## AlGaIn2O6 (#187), +2.25% uniaxial strain along [0001]
PBEsol results
theoretical minimum direct band gap: 2.019 eV

## GaScMgO4 (#160), +3% biaxial strain in the (0001) plane
WC results
theoretical minimum direct band gap: 3.187 eV

## BiSbCl3I3 (#143)
r²SCAN+D3(BJ) results
theoretical minimum direct band gap: 2.446 eV

## AlGa2InSb4 (#25)
HSE06 results
theoretical minimum direct band gap: 0.739 eV